Within DD-PBE0 on HSE06 geometries, Tc on Si's site in diamond cubic Si (space group Fd-3m) (charge 0, spin 1/2, about D2d symmetry, nucleus: Si with 4 Si at 2.35 to 2.36 Å, 3.86 Å from the atom with the most spin, mean of 4 alike) (remark: the isotropic part lacks core polarization) is found to have a Si-29 contact hyperfine constant of -26.7 MHz and a ²⁹Si anisotropic hyperfine parameter b (with A∥ = a + 2b) of -3.26 MHz.